r²SCAN run on KMnOF2 (I4/mcm) finished: maximum local moment m_max = 3.10 μB, μ0M = 0.00 T, energy change from FM to the most stable non-FM ordering = -141 meV per magnetic atom